hydroxylated α-cristobalite SiO2(101) with 4.9 single silanols per nm², reaction O-H* + CrO2Cl2 → O-CrO2Cl* + HCl (first ligand exchange), 1.63 nm² slab cell by HSE06-D3(BJ)//r²SCAN+rVV10 (remark: r2SCAN+rVV10 missed its lab check on barriers) => activation barrier relative to the adsorbed state 0.71 eV, apparent activation energy (TS relative to the separated reactants) 0.21 eV, energy barrier of the reverse surface reaction, from adsorbed products 0.55 eV, effective energy barrier including the desorption step (largest climb from any state to any later state) 0.71 eV
otherwise clean Ge(001)-2×1, reaction SiH2CH3* → SiH(CH3)* + H* (decomposition of an adsorbed fragment; the group's H moves to a surface Ge atom that is bonded to its site, and its Si atom bonds to a surface Ge atom that is bonded to its site) at neighbouring atoms of two dimers in one row (Ge-SiH2CH3 and Ge-H), 2.56 nm² cell by RPBE//r²SCAN+rVV10 (remark: r2SCAN+rVV10 missed its lab check on barriers; a state with two lone dangling bonds may have a lower, spin-polarized form; the reference surface relaxed to a lower form) => energy barrier 0.67 eV, reverse barrier 0.16 eV
Si(111), with one OH on each top Si atom, etch step (*Si)3Si(OH) + HBr(g) → (*Si)3SiBr + H2O(g) (HBr replacing OH), 1.15 nm² cell by HSE06-D3(BJ)//r²SCAN+rVV10 (remark: r2SCAN+rVV10 missed its lab check on barriers; a higher saddle may lie on the way; the saddle covers only a later part of the step) => activation barrier relative to the adsorbed reactants 0.58 eV